Simulation summary

r²SCAN gives K2Zn2STe2 (space group C2/m) an E$_{f}$ of -1.0 eV per atom.

r²SCAN predicts that Cu4As (space group I4/m) (-1.2% uniaxial strain along [110]) (remark: without LO-TO splitting) has a highest-frequency Γ mode without LO–TO splitting of 207 1/cm.